Computed values

With MACE-MPA-0 (machine-learned potential), we obtain for VCdO$_{3}$ [I4/mcm] a frequency of the lowest Γ-point optical mode (negative values denote imaginary frequencies) of -320.9 cm^-1.
Calculations on Ga$_{4}$Pt$_{5}$Mn [P4/mmm] with r2SCAN yield a frequency of the lowest Γ-point optical mode (negative values denote imaginary frequencies) of 26.54 cm^-1.
Calculations on Sc5NiAg4 [P4/mmm] with PBEsol yield a frequency of the lowest Γ-point optical mode (negative values denote imaginary frequencies) of 48.10 cm^-1.
With PBEsol, we obtain for Li$_{4}$Au$_{4}$Ge [I4/mmm] a frequency of the lowest Γ-point optical mode (negative values denote imaginary frequencies) of 42.02 cm^-1.
Calculations on Zr5NbC5 [C2/m] with PBEsol yield a frequency of the lowest Γ-point optical mode (negative values denote imaginary frequencies) of 167.3 cm^-1.
With PBEsol, we obtain for TlSbF4 [C2] a frequency of the lowest Γ-point optical mode (negative values denote imaginary frequencies) of 42.87 cm^-1, a mean clamped-ion dielectric constant of 3.052 and a static refractive index n(0) averaged over directions of 1.747.
With PBEsol, we obtain for YAsO$_{4}$ [I4$_{1}$/amd] a frequency of the lowest Γ-point optical mode (negative values denote imaginary frequencies) of -592.9 cm^-1.
With SevenNet-l3i5 (machine-learned potential), we obtain for Mn5Au [P-62m] a frequency of the lowest Γ-point optical mode (negative values denote imaginary frequencies) of 58.75 cm^-1.
Calculations on ZnRhMg$_{5}$ [P4/mmm] with PBEsol yield a frequency of the lowest Γ-point optical mode (negative values denote imaginary frequencies) of 90.63 cm^-1.
Calculations on SnNb$_{5}$ [Cmmm] with PBEsol yield a frequency of the lowest Γ-point optical mode (negative values denote imaginary frequencies) of 89.72 cm^-1.
Calculations on a 2D sheet of WS$_{2}$ (-0.5% in-plane biaxial strain) with Stillinger-Weber (force field) yield a frequency of the lowest Γ-point optical mode (negative values denote imaginary frequencies) of 277.1 cm^-1.
With SevenNet-l3i5 (machine-learned potential), we obtain for Al$_{2}$V$_{5}$C$_{3}$ [R$\bar{3}$m] a frequency of the lowest Γ-point optical mode (negative values denote imaginary frequencies) of 57.57 cm^-1.
Calculations on Cd$_{2}$TlCsSb$_{2}$ [P$\bar{3}$m1] with r2SCAN (remark: doubtful: it relaxed to a cell whose proportions differ from the given one's by over 8%) yield a frequency of the lowest Γ-point optical mode (negative values denote imaginary frequencies) of 37.49 cm^-1.
Calculations on La$_{3}$SO$_{3}$ [R$\bar{3}$] with SevenNet-l3i5 (machine-learned potential) yield a frequency of the lowest Γ-point optical mode (negative values denote imaginary frequencies) of 83.62 cm^-1.
With PBEsol, we obtain for InCuAuHf [F$\bar{4}$3m] a frequency of the lowest Γ-point optical mode (negative values denote imaginary frequencies) of 105.8 cm^-1.
Calculations on RhNb$_{2}$ [Fmmm] with HSE06 yield a frequency of the lowest Γ-point optical mode (negative values denote imaginary frequencies) of 102.2 cm^-1.
With EAM (force field), we obtain for Pt$_{4}$Mo [I4/mmm] a frequency of the lowest Γ-point optical mode (negative values denote imaginary frequencies) of 57.19 cm^-1.
Calculations on Hg2InGa4 [C2/m] with PET-MAD-S 1.6 (machine-learned potential) yield a frequency of the lowest Γ-point optical mode (negative values denote imaginary frequencies) of 17.36 cm^-1.
Calculations on GePBr [P6$_{3}$mc] (under 2 GPa) with rev-vdW-DF2 yield a frequency of the lowest Γ-point optical mode (negative values denote imaginary frequencies) of -54.59 cm^-1.
With EAM (force field), we obtain for Ni$_{2}$Co$_{3}$ [R$\bar{3}$m] a frequency of the lowest Γ-point optical mode (negative values denote imaginary frequencies) of 78.23 cm^-1.
Calculations on Ga$_{3}$Co$_{4}$Fe [Pmmm] with MACE-MPA-0 (machine-learned potential) yield a frequency of the lowest Γ-point optical mode (negative values denote imaginary frequencies) of 91.39 cm^-1.
Calculations on Ta$_{2}$VSe$_{4}$ [C2/m] with PET-OMat-S (machine-learned potential) yield a frequency of the lowest Γ-point optical mode (negative values denote imaginary frequencies) of 82.02 cm^-1.
Calculations on Ni$_{4}$FeMn [Pmmm] with MACE-MPA-0 (machine-learned potential) yield a frequency of the lowest Γ-point optical mode (negative values denote imaginary frequencies) of 92.36 cm^-1.
Calculations on C10H4Cl4N2O2 [C2/c] (at 4.5 GPa) with r2SCAN+D3(BJ) yield a frequency of the lowest Γ-point optical mode (negative values denote imaginary frequencies) of 34.22 cm^-1.